crystal; symmetry; system; theory; remark; result
β-Si3N4; P63/m; C on Si's site next to Ti on Si's site, charge -2, C1 symmetry, local vibrational mode: the highest of 2 found about its light atoms, mainly a stretch of N-C; DFT-r2SCAN; "the ground state's spin is unsure; the defect has a further local mode, which wasn't calculated; further local modes may be missing"; "isotope shift of the harmonic wavenumber (¹³C in place of ¹²C at the defect's C) -11.2 cm-1; isotope shift of the harmonic wavenumber (¹⁵N in place of ¹⁴N at an N 1.41 Å from the defect's C) -24.1 cm-1"
cleavage of fluorine from surface-bound RuF2, with RuF and F both staying adsorbed, on RuAl(100) terminated by aluminum; -; -; RPBE//rev-vdW-DF2; this method puts whole depositions too far uphill; reaction energy (each species adsorbed separately) -0.69 eV
low-density amorphous InGaZnO4 (4.75 g/cm³); -; "Ga atom (neighbours O at 1.80, 1.81, 1.84 and 1.88 Å; nearest metal In at 2.99 Å; 2.21 Å from the defect) at an O vacancy (charge +2; the missing O was bonded to 3 In and 1 Ga; nearest metals In at 2.0 Å, Ga at 2.2 Å, In at 2.4 Å, In at 2.8 Å and Zn at 3.5 Å)"; LAK on r²SCAN geometries; "such values missed their lab check; a learned potential made the glass"; "quadrupole coupling C_Q of ⁷¹Ga 11.7 MHz; field-gradient asymmetry η 0.67"
clean tungsten (110) surface; -; "tetrakis(dimethylamido)hafnium adsorbed on a full inhibitor layer of 1,2-ethanedithiol (bound by ethanedithiol → C2H4* + 2 S* + H2; 2.0 per nm²), less one molecule per cell,, 1.48 nm² periodic slab model"; r²SCAN+rVV10; -; "shortest distance from the molecule's Hf to an inhibitor's S 2.82 Å; height of the precursor's Hf above the undisturbed layer's top heavy atom 2.6 Å; net Bader charge of the adsorbed molecule 0.16 e"